Computed values

DFT (r2SCAN) gives tetragonal LaO2SSc (No. 99) a shear modulus of 40.0 GPa, an elastic modulus (E) of 106 GPa, a Poisson's ratio of 0.32, a mass per unit volume of 4.48 g/cm3, a bulk modulus of elasticity of 95.8 GPa and a universal anisotropy index (5G_V/GR + KV/KR − 6) of 1.6.

r2SCAN+rVV10 predicts that C10H12I2N2 (P-1) has a formation energy of -0.12 eV per atom.

DFT (r2SCAN) predicts that cubic PaRu3 (No. 221) has an average Bader volume per Pa atom of 16.8 Å3 and an average Bader volume per Ru atom of 16.0 Å3.

DFT (r2SCAN) predicts that Pd3SbTe (Pmc21) has a density of states at the Fermi energy including spin-orbit interaction of 0.57 per eV per atom.